| crystal | case | theory | remark | result |
|---|---|---|---|---|
| bare (001) surface of monoclinic HfO₂ | N atom (in C4H13N2Si; bonded to 2 C and Si, and to Hf of the surface) of reacted SiH(NMe2)3 (split into C4H13N2Si (on Hf and O) and C2H6N (on Hf)), surface concentration Γ = 0.95 nm⁻² | PBEsol ΔSCF on r²SCAN+rVV10 geometries | its lab check passed, but had no case like this; the surface is metastable, as it has a lower form; other products may be lower | BE(N 1s) relative to E_vac of the surface prior to adsorption (single-line experimental calibration) 404.60 eV |
| amorphous InGaZnO4 with 6.9 OH per nm² | N atom (in C2H7NSi; bonded to 2 C and Si; accepting an H bond from O) of the adsorbed product of the step O-H* + O-SiH(NMe2)2* → (O)2SiH(NMe2)* + HNMe2 (earlier: SiH(NMe2)3 binds at O-H and loses NMe2 as HNMe2), coverage 0.86 per nm² | r²SCAN ΔSCF on r²SCAN+rVV10 geometries | its lab check passed, but had no case like this; one small patch, and a learned potential made the glass; the surface is metastable, as it has a lower form; the product may have lower forms | BE(N 1s) relative to E_vac of the surface prior to adsorption (single-line experimental calibration) 403.09 eV |
| bare cubic TaN(100), distorted | N atom (bonded to 2 C and Hf) of intact adsorbed Hf(NMe2)4, coverage 0.65 per nm² | PBEsol ΔSCF on r²SCAN+rVV10 geometries | its lab check passed, but had no case like this; the thin slab distorts; the surface is metastable, as it has a lower form; the slab is probably too thin, so it may be 0.4 eV off; the hole is probably overscreened in this small cell; a charge-transfer final state, so the main line may lie higher | E_B(N 1s) (E_F = 0, calibrated to one experimental line) 399.18 eV; N 1s chemical shift referenced to the substrate's own N 1s line 0.55 eV |
| clean β-Si₃N₄(0001) surface | N atom (in C6H17N2Si; bonded to 2 C and Si, and to Si of the surface; N-C 1.49 to 1.50 Å, N-Si 2.14 Å, N-surface Si 1.80 Å) of reacted SiMe2(NMe2)2 (split into C6H17N2Si (on N and Si) and H (on N)), surface concentration Γ = 0.67 nm⁻² | r²SCAN ΔSCF on r²SCAN+rVV10 geometries | its lab check passed, but had no case like this; the surface is metastable, as it has a lower form; other products may be lower | BE(N 1s) relative to E_vac of the surface prior to adsorption (single-line experimental calibration) 405.11 eV; N 1s chemical shift referenced to the substrate's own N 1s line 2.47 eV; initial-state contribution to the substrate-referenced nitrogen 1s binding-energy shift 2.28 eV; final-state component of the N 1s CLS (referenced to the substrate line) 0.19 eV |
| α-cristobalite SiO2(101) with 4.9 single silanols per nm² | N atom (bonded to 2 C and Mg; accepting an H bond from O; one of 4 alike) of intact adsorbed bis(N,N'-diisopropylacetamidinato)magnesium, coverage 0.61 per nm² | HSE06 ΔSCF on r²SCAN+rVV10 geometries | its lab check passed, but had no case like this; at best metastable, as a reacted form is lower | BE(N 1s) relative to E_vac of the surface prior to adsorption (single-line experimental calibration) 403.09 eV |
| OH-terminated m-ZrO₂(1̄11) (4.5 bridging OH nm⁻²) | N atom (bonded to H and 2 C; donating an H bond to O) of intact adsorbed pyrrole, surface concentration Γ = 0.75 nm⁻² | PBEsol ΔSCF on r²SCAN+rVV10 geometries | its lab check passed, but had no case like this | BE(N 1s) relative to E_vac of the surface prior to adsorption (single-line experimental calibration) 404.80 eV |
| bare AlN(101̄0) surface | surface N atom (bonded to 3 Al, and to Hf of the adsorbate; level with the adsorbate-free surface's top heavy atom) beside intact adsorbed Hf(NMe2)4, surface concentration Γ = 0.59 nm⁻² | HSE06 ΔSCF on r²SCAN+rVV10 geometries | its lab check passed, but had no case like this; partly dissociated, with a bond stretched by over 18% | BE(N 1s) relative to E_vac of the surface prior to adsorption (single-line experimental calibration) 400.92 eV; N 1s chemical shift referenced to the substrate's own N 1s line -0.20 eV |
| amorphous Al₂O₃ surface with OH at an areal density of 7.2 nm⁻² | N atom (bonded to C and Mo; accepting an H bond from O; one of 2 alike) of intact adsorbed Mo(NtBu)2(NMe2)2, surface concentration Γ = 0.45 nm⁻² | r²SCAN ΔSCF on r²SCAN+rVV10 geometries | its lab check passed, but had no case like this; one small patch, and a learned potential made the glass; the surface is metastable, as it has a lower form; at best metastable, as a reacted form is lower; a bond of the surface opens | BE(N 1s) relative to E_vac of the surface prior to adsorption (single-line experimental calibration) 402.84 eV |